Sn substituting for Ni at the Σ3 (112)[11̄0] symmetric tilt grain boundary in CsCl-type NiAl, 2.49 at/nm² of solute; r²SCAN (remark: the solute changed the boundary's structure); minimum Sn-Ni distance: 2.49 Å; minimum Sn-Al distance: 2.63 Å; QTAIM (Bader) atomic charge of the Sn solute: -1.04 e; GB expansion along the plane normal, referenced to the clean GB: 0.24 Å